| compound | symmetry | functional | remark | density of states within about 0.2 eV of the Fermi level [states/eV per atom] |
|---|---|---|---|---|
| TlInAsI | Fmmm | DFT-LDA | doubtful | 0.189 |
| HfWCN | Pmn21 | GGA-PBE | - | 0.647 |